{"formula": "BNiTe3", "sg": "P-31m, #162", "xc": "r²SCAN+rVV10", "average volume per atom [Å³ per atom]": 22}